Calculations on Ti3Ge in Pm-3m (partner: Zn(0001)) with DFT (r2SCAN) yield a r2SCAN work of adhesion to Zn(0001) of 2.05 J m⁻². Calculations on Ta7C3 in P-3 (partner: Zn(0001)) with DFT (r2SCAN) yield a r2SCAN work of adhesion to Zn(0001) of 3.32 J m⁻².